Q: What does CCSD(T)//PBE0-D3(BJ) give for the gas-phase reaction SiMe3(hmds) → SiMe3 + hmds (hmds: bis(trimethylsilyl)amido) (remark: not checked against measurements)?
A: The bond dissociation enthalpy at 298 K is 460.4 kJ/mol.

Q: What does PBE0-D3(BJ) give for the gas-phase reaction ZrF → Zr + F (remark: not checked against measurements; a ground state's spin is unsure; spin-orbit coupling is treated only roughly)?
A: The bond dissociation enthalpy at 298 K is 613.1 kJ/mol and the reaction entropy at 298 K and 1 bar is 102 J/(mol K).

Task: estimate the PBE0-D3(BJ) result for the gas-phase reaction Ge(nPr)4 → Ge(nPr)3 + nPr.
Answer: bond dissociation enthalpy at 298 K 311.8 kJ/mol and reaction entropy at 298 K and 1 bar 218 J/(mol K)

Task: estimate the PBE0-D3(BJ) result for the gas-phase reaction InMe2F → InMe2 + F (remark: not checked against measurements).
Answer: bond dissociation enthalpy at 298 K 493.1 kJ/mol and reaction entropy at 298 K and 1 bar 134 J/(mol K)

Task: estimate the ωB97M-V//PBE0-D3(BJ) result for the gas-phase reaction CrO2Et2 → CrO2Et + Et (remark: unsure, as CCSD(T) disagrees).
Answer: bond dissociation enthalpy at 298 K 172.9 kJ/mol, Gibbs energy of reaction at 298 K and 1 bar 116 kJ/mol, Gibbs energy of reaction at 500 K and 1 bar 76 kJ/mol and Gibbs energy of reaction at 700 K and 1 bar 36 kJ/mol

Task: estimate the r2SCAN-D4//PBE0-D3(BJ) result for the gas-phase reaction CoCl2(NH2Me) → CoCl2 + MeNH2 (remark: this method missed its lab check).
Answer: bond dissociation enthalpy at 298 K 117.6 kJ/mol

Task: estimate the r2SCAN-D4//PBE0-D3(BJ) result for the gas-phase reaction InHCl2 → InCl2 + H (remark: not checked against measurements).
Answer: bond dissociation enthalpy at 298 K 271.3 kJ/mol

Task: estimate the ωB97M-V//PBE0-D3(BJ) result for the gas-phase reaction Ga(NMe2)(OiPr)2 → Ga(NMe2)(OiPr) + OiPr (remark: not checked against measurements).
Answer: bond dissociation enthalpy at 298 K 375.2 kJ/mol, Gibbs energy of reaction at 298 K and 1 bar 317 kJ/mol, Gibbs energy of reaction at 500 K and 1 bar 276 kJ/mol and Gibbs energy of reaction at 700 K and 1 bar 235 kJ/mol

Q: What does r2SCAN-D4//PBE0-D3(BJ) give for the gas-phase reaction Cu(hfac)2(PMe3) → Cu(hfac)2 + PMe3 (hfac: hexafluoroacetylacetonato) (remark: this method missed its lab check)?
A: The bond dissociation enthalpy at 298 K is 92.2 kJ/mol.

Q: What does ωB97M-V//PBE0-D3(BJ) give for the gas-phase reaction Sr(acnac)2 → Sr(acnac) + acnac (acnac: 4-methylamino-3-penten-2-onato) (remark: not checked against measurements)?
A: The bond dissociation enthalpy at 298 K is 444.0 kJ/mol, the Gibbs energy of reaction at 298 K and 1 bar is 385 kJ/mol, the Gibbs energy of reaction at 500 K and 1 bar is 343 kJ/mol and the Gibbs energy of reaction at 700 K and 1 bar is 301 kJ/mol.

Task: estimate the r2SCAN-D4//PBE0-D3(BJ) result for the gas-phase reaction NbI → Nb + I (remark: not checked against measurements; spin-orbit coupling is treated only roughly).
Answer: bond dissociation enthalpy at 298 K 297.6 kJ/mol

Q: What does ωB97M-V//PBE0-D3(BJ) give for the gas-phase reaction SF6 → SF5 + F (remark: not checked against measurements)?
A: The bond dissociation enthalpy at 298 K is 427.4 kJ/mol, the Gibbs energy of reaction at 298 K and 1 bar is 375 kJ/mol, the Gibbs energy of reaction at 500 K and 1 bar is 339 kJ/mol and the Gibbs energy of reaction at 700 K and 1 bar is 303 kJ/mol.

Task: estimate the ωB97M-V//PBE0-D3(BJ) result for the gas-phase reaction ZnMe(OAc) → ZnMe + OAc (remark: not checked against measurements).
Answer: bond dissociation enthalpy at 298 K 448.1 kJ/mol, Gibbs energy of reaction at 298 K and 1 bar 403 kJ/mol, Gibbs energy of reaction at 500 K and 1 bar 369 kJ/mol and Gibbs energy of reaction at 700 K and 1 bar 336 kJ/mol

Task: estimate the PBE0-D3(BJ) result for the gas-phase reaction FeCpCl(CO)2 → FeCpCl(CO) + CO (remark: this method missed its lab check; a ground state's spin is unsure).
Answer: bond dissociation enthalpy at 298 K 95.9 kJ/mol and reaction entropy at 298 K and 1 bar 178 J/(mol K)

Q: What does ωB97M(2)//PBE0-D3(BJ) give for the gas-phase reaction GeI4 → GeI3 + I?
A: The bond dissociation enthalpy at 298 K is 226.5 kJ/mol.

Q: What does ωB97M-V//PBE0-D3(BJ) give for the gas-phase reaction TiCl3(NH2) → TiCl3 + NH2 (remark: not checked against measurements)?
A: The bond dissociation enthalpy at 298 K is 312.5 kJ/mol, the Gibbs energy of reaction at 298 K and 1 bar is 270 kJ/mol, the Gibbs energy of reaction at 500 K and 1 bar is 241 kJ/mol and the Gibbs energy of reaction at 700 K and 1 bar is 213 kJ/mol.